Calculated properties

Calculations on MoP2 (Cmc21) (+1.5% uniaxial strain along [100], other dimensions held) with PET-OMAD-S (machine-learned potential) yield a strain energy per atom of 2.527 meV atom⁻¹ and a uniaxial stress (+ tensile, − compressive) of 3.724 GPa.
Calculations on Pt3AuPd2Cu6 (I4mm) (+3% biaxial strain in the (100) plane) with PET-OMat-S (machine-learned potential) yield an average volume per atom of 14.2 Å3/atom.
With DFT (PBEsol), we obtain for IrCo5Ni4 (P3m1) a calculated VBM–CBM gap of 0.00 eV.
Calculations on PbGe₃O₈ (Immm) with hybrid DFT (HSE06) yield a calculated lowest direct band-gap energy E_dir of 2.292 eV.
Calculations on MgCdSc3Ag (I4/mmm) (+2% biaxial strain in the (110) plane) with hybrid DFT (HSE06) yield an average volume per atom of 22.2 Å3/atom.
Calculations on ScRhSn (Pnma) with r2SCAN+SOC yield a ΔEf of -0.86 eV atom⁻¹.
With HISS, we obtain for C₆H₄N₂O₄ (P2₁/c) a calculated VBM–CBM gap of 3.56 eV.
Calculations on VBr₂Cl (Ama2) (on the lattice of TiBr2Cl) with hybrid DFT (HSE06) yield a highest spin moment of any atom of 1.849 μB.
With DFT (PBEsol), we obtain for Hf₂ScN (P6₃/mmc) a DOS within ~0.2 eV of EF of 1.046 states/eV per atom.
With MACE-MPA-0 (machine-learned potential), we obtain for Cr₄Al₁₁ (P-1) (at 8 GPa) an average volume per atom of 13.8 Å3/atom.
With HISS, we obtain for BaAu₂Si (R3m) an average volume per atom of 25.3 Å3/atom.
With GLLB-SC, we obtain for NaMg₂AlSeS₃ (Cm) (-1% biaxial strain in the (010) plane) an average electron effective mass of 0.31 m₀.
With DFT (PBEsol), we obtain for Cu₅AgNi₂ (I4/mmm) a DOS within ~0.2 eV of EF of 0.581 states/eV per atom, a G_Hill of 58.39 GPa, a VRH Young's modulus of 157.4 GPa, a C11 of 220.9 GPa, a C12 of 138.6 GPa and a C13 of 158.0 GPa.
Calculations on C₃Si (Pmma) (+4.5% biaxial strain in the (001) plane) with r2SCAN-L yield a strain energy per atom of 55.50 meV atom⁻¹ and a direction-averaged in-plane stress σip (positive for tension) of 23.03 GPa.
Calculations on Ca₃Ag₃BiP₂ (P-6) with DFT (r2SCAN) yield an average volume per atom of 22.1 Å3/atom.
With AK13, we obtain for Ga₂AlB₂As₅ (Cm) (+1% biaxial strain in the (010) plane, other dimensions held) a calculated VBM–CBM gap of 1.37 eV.
With r2SCAN+SOC, we obtain for BaNbS₃ (Pm-3m) (+0.5% biaxial strain in the (001) plane) a DOS within ~0.2 eV of EF of 0.283 states/eV per atom, a strain energy per atom of 0.581 meV atom⁻¹ and a direction-averaged in-plane stress σip (positive for tension) of 0.841 GPa.
Calculations on Sn₃Pt₂Se₁₀ (P-3m1) (+2% biaxial strain in the (0001) plane, other dimensions held) with rev-vdW-DF2 yield a DOS within ~0.4 eV of EF of 0.206 states/eV per atom, a strain energy per atom of 9.076 meV atom⁻¹ and a direction-averaged in-plane stress σip (positive for tension) of 2.951 GPa.
Calculations on BaSrCaFeO₆ (P4₂/mmc) with PET-OMat-S (machine-learned potential) yield an average volume per atom of 14.0 Å3/atom.
With revTPSS, we obtain for an atomically thin sheet of AgAs₂BiSe₆ (on the lattice of AgP2BiSe6) (remark: doubtful) an E_vac − E_CBM of 4.75 eV.
With PET-OMat-S (machine-learned potential), we obtain for NbFeGa₅ (P4/mmm) a B0 of 111 GPa.
With DFT (r2SCAN), we obtain for PdAuAl₂ (P-3m1) a ΔEf of -0.50 eV atom⁻¹.
With DFT (r2SCAN), we obtain for Ti₆AlPb (P-6m2) a calculated VBM–CBM gap of 0.00 eV.
Calculations on Ir3AgCu4 (Pmm2) with DFT (PBEsol) yield a ΔEf of 0.18 eV atom⁻¹.
With HISS, we obtain for La₂Co₂SiGeP₂ (P2₁/m) (spins ferromagnetic) a DOS within ~0.4 eV of EF of 0.277 states/eV per atom, a spin polarization near EF of 25.68 % and a highest spin moment of any atom of 1.753 μB.
With DFT (PBEsol), we obtain for Y₂SO₆ (I-42m) an average electron effective mass of 1.05 m₀.
Calculations on Nb₄Ga₃ (P6/mmm) (+0.5% uniaxial strain along [1-100]) with DFT (PBEsol) yield a DOS within ~0.2 eV of EF of 0.844 states/eV per atom, a strain energy per atom of 0.205 meV atom⁻¹ and a uniaxial stress (+ tensile, − compressive) of 0.977 GPa.
Calculations on AlGa₃Te₃Se (Cm) (-0.5% biaxial strain in the (001) plane) with PBE0 yield a calculated VBM–CBM gap of 2.11 eV.
With MACE-MPA-0+D3(BJ) (machine-learned potential), we obtain for Sr₂V₂O₇ (Cmcm) (remark: without LO-TO splitting) a highest-frequency Γ mode without LO–TO splitting of 862 cm^-1.
Calculations on SbGaO₂Se (P4mm) with hybrid DFT (HSE06) yield a lattice parameter a of 3.750 Å, a unit cell dimension c of 5.822 Å, a crystallographic density Dx of 6.135 g/cm3, an avg. NN distance rNN of 2.129 Å, a min. Ga–1NN distance of 2.012 Å and a maximum distance from Ga to its first-shell neighbors of 2.012 Å.
With hybrid DFT (HSE06), we obtain for SrHfN2O8 (P-3) (remark: doubtful) an average electron effective mass of 3.58 m₀.
Calculations on Ru₂CuAl₆ (C2/m) (at 5 GPa) with DFT (PBEsol) yield an average volume per atom of 13.4 Å3/atom.